| Crystal | Space group | Functional | Formation energy [eV per atom] |
|---|---|---|---|
| Cu2AlPt | I-4m2 | DFT-r2SCAN | -0.5 |